Calculated properties

crystal, system, theory, remark, "E_def,surf [eV]", deformation energy of the adsorbate [eV], "interaction energy (E_int) of the distorted fragments, adsorbate and surface [eV]", dispersion component of the adsorption energy from the nonlocal correlation functional [eV], zero-point energy change upon adsorption (ΔZPE) [eV], maximum adsorbate vibrational wavenumber (harmonic approximation) [cm^-1]
SiCl4 on AlN(0001) with 75% of top Al sites capped by OH and 25% by H2O, "coverage 1.00 per nm², intact", r²SCAN+rVV10, "partly dissociated, with a bond stretched by over 18%; the slab has an unscreened polarization field; the surface is metastable, as it has a lower form; a bond of the surface opens", 3.35, 4.26, -8.30, -0.46, 0.03, 1023